According to r2SCAN+rVV10, W(110) on ZrO2(001) (baddeleyite type) (remark: this method failed a lab check: a work of adhesion's change between two substrates) has an ideal work of separation (W_sep) of 2.28 J m⁻², a work of adhesion (limited to the metal's work of cohesion) of 2.28 J m⁻² and a wetting angle of 115 degrees.
According to HSE, tetragonal CdSnP2(110) grown on tetragonal CdSnAs2(110) (remark: not checked against measurements) has a band offset VBM(CdSnP2) − VBM(CdSnAs2) of -0.41 eV and a band offset CBM(CdSnP2) − CBM(CdSnAs2) of 0.60 eV.
At the r2SCAN+rVV10 level, the tetragonal Sr3SiO5(110)/hexagonal MoS2(0001) interface shows a separation work of 0.40 J m⁻², a shortest interatomic distance across the interface of 2.81 angstrom and an interfacial dipole shift of -0.85 eV.
At the r2SCAN+rVV10 with HSE06 band edges level, In(101) on matlockite-type BiOCl(001) shows an n-type Schottky barrier of -0.07 eV.